DFT results

Calculations on cubic SrLu2Se4 [Fd-3m] with MACE-MPA-0 (machine-learned potential) yield a Voigt–Reuss–Hill shear modulus of 8.05 GPa, a modulus of elasticity (Hill average) of 22.89 GPa, an elastic stiffness coefficient c11 of 51.54 GPa, an elastic stiffness coefficient c12 of 47.44 GPa, an elastic stiffness coefficient c44 of 18.16 GPa and a Hill-averaged Poisson ratio of 0.422.